| Formula | Space group | System | Functional | Remark | Ionization potential [eV] |
|---|---|---|---|---|---|
| V2SnO6 | #162 | (11-20) surface, 7.3 Å thick film | HSE06 hybrid DFT | doubtful: this k-mesh is coarse for a metal | 6.99 |
| YTaIr2Sb2 | #31 | (110) surface, 12.0 Å thick film | r2SCAN meta-GGA | - | 3.84 |
| Sr3SiO | #62 | (001) surface, 14.1 Å thick film | r²SCAN+D4 | - | 1.78 |
| HfSeTe | #11 | two-dimensional crystal, 1 ML | HSE06+D3(BJ) | doubtful: this k-mesh is coarse for a metal | 5.23 |